DFT results

* F6Mn2Sr (P-31m), (10-11) facet, 10.5 Å thin film: HSE06 magnetic moment 1.11 Bohr magnetons per atom